Task: estimate the LDA result for AuI4O12Rb in C2 (remark: doubtful: it includes the strain energy of another functional's geometry).
Answer: E_form -0.50 eV atom⁻¹

Q: What does MS-PBEl give for Mg4SeTe4Zn in Cm (remark: doubtful: it includes the strain energy of another functional's geometry)?
A: The E_form is -0.88 eV atom⁻¹.

Q: What does GGA-PBEsol give for Br3CuFr4 in Cmmm?
A: The E_form is -1.18 eV atom⁻¹.

Q: What does HSE06 give for AlO6Pb2Ta in Fm-3m?
A: The E_form is -2.27 eV atom⁻¹.

Task: estimate the r²SCAN result for Sn3HgZn3S7 in R3m.
Answer: E_form -0.48 eV atom⁻¹

Q: What does r²SCAN give for HgSbTe2 in Amm2?
A: The E_form is -0.02 eV atom⁻¹.

Task: estimate the r²SCAN result for CoGa2Sc2 in Amm2.
Answer: E_form -0.52 eV atom⁻¹

Task: estimate the r²SCAN result for FePTe in P21/c.
Answer: E_form -0.23 eV atom⁻¹

Task: estimate the GGA-PBEsol result for Ge4SSn2Te5 in P3m1.
Answer: E_form -0.18 eV atom⁻¹

Q: What does GGA-PBEsol give for CoS8Ti4 in C2/m?
A: The E_form is -1.34 eV atom⁻¹.

Q: What does GGA-PBEsol give for Ag2SSe3SiZn in Cm (Cm configuration, 50% heteroatomic pairs)?
A: The E_form is -0.37 eV atom⁻¹.

Task: estimate the WC result for Mg3Pb2S4Se in R3m (remark: doubtful: it includes the strain energy of another functional's geometry).
Answer: E_form -0.95 eV atom⁻¹

Q: What does LDA give for Ag2Au4InMg4Pb in P2/m (remark: doubtful: it includes the strain energy of another functional's geometry)?
A: The E_form is -0.34 eV atom⁻¹.

Q: What does GGA-PBEsol give for Sc2Sn in P4/nmm?
A: The E_form is -0.62 eV atom⁻¹.

Q: What does MS-B86bl give for CuGa2Mn in P4/mmm (remark: doubtful: it includes the strain energy of another functional's geometry)?
A: The E_form is -0.14 eV atom⁻¹.

Q: What does HSE06 give for ordered NbSn1.5Ge0.5 in Fdd2?
A: The E_form is -0.16 eV atom⁻¹.

Q: What does HSE06 give for Au2BiCs4P in Amm2?
A: The E_form is -0.48 eV atom⁻¹.

Q: What does GGA-PBEsol give for As3Ge2Hg2P in C2?
A: The E_form is 0.02 eV atom⁻¹.

Task: estimate the SevenNet-0 (machine-learned potential) result for Fe3SSe3 in R-3m.
Answer: E_form -0.24 eV atom⁻¹

Q: What does PET-OMat-S (machine-learned potential) give for Pt5Pu in R3m?
A: The E_form is -0.46 eV atom⁻¹.
In experiments on Pt5Pu (phase not stated), the formation enthalpy is -265 kJ/mol (298 K, Knudsen effusion mass spectrometry).

Task: estimate the r²SCAN result for stannite-type copper cadmium tin sulfide.
Answer: E_form -0.53 eV atom⁻¹

Task: estimate the LDA result for Cd5Se4Te4Zn3 in Cm (remark: doubtful: it includes the strain energy of another functional's geometry).
Answer: E_form -0.41 eV atom⁻¹

Q: What does r²SCAN+D3(BJ) give for Cd2Cu2Pd in R-3m?
A: The E_form is -0.08 eV atom⁻¹.

Q: What does GGA-PBEsol give for CdMgO6Sn2 in R3?
A: The E_form is -1.83 eV atom⁻¹.

Q: What does SCAN give for Pt3W2 in I4/mmm (remark: doubtful: it includes the strain energy of another functional's geometry)?
A: The E_form is -0.33 eV atom⁻¹.

Q: What does r²SCAN+D3(BJ) give for C14H14N4S6 in P-1?
A: The E_form is -0.04 eV atom⁻¹.

Task: estimate the r²SCAN result for Sr3Ga3Si2SbO14 in P321.
Answer: E_form -2.74 eV atom⁻¹

Q: What does HSE06 give for Ag2S3 in Fdd2 (remark: doubtful: it includes the strain energy of another functional's geometry)?
A: The E_form is 0.00 eV atom⁻¹.

Q: What does LDA give for MoReSe4 in P21/m (remark: doubtful: it includes the strain energy of another functional's geometry)?
A: The E_form is -0.46 eV atom⁻¹.

Q: What does RPA@r²SCAN give for Bi2CaO6 in P-31m?
A: The E_form is -1.48 eV atom⁻¹.

Task: estimate the GGA-PBEsol result for KNa2PO4 in I-42m.
Answer: E_form -2.26 eV atom⁻¹

Q: What does rev-vdW-DF2 give for IrSn2 in Fm-3m (remark: doubtful: it includes the strain energy of another functional's geometry)?
A: The E_form is -0.03 eV atom⁻¹.